Simulation summary

compound; system; method; remark; local s spin magnetization inside the PAW sphere [electrons]; spin-up minus spin-down p occupancy of the atom's PAW sphere [electrons]; net spin of d character in the atom's projector augmented-wave sphere [electrons]
amorphous-phase InGaZnO₄; "In atom (neighbours O at 2.10, 2.17, 2.21, 2.30 and 2.57 Å; nearest metal Zn at 3.05 Å; 1.95 Å from the defect) with the most spin in its sphere at an O vacancy holding one H (charge 0; as H on metal; the missing O was bonded to 2 In and 1 Zn; nearest metals In at 2.0 Å, In at 2.0 Å, Zn at 2.2 Å, Ga at 2.9 Å and Ga at 3.0 Å)"; LAK on r2SCAN geometries; "a learned potential made the glass; it may ionize in a larger cell; this form is never the stable one in HSE06"; 0.087; 0.061; 0.009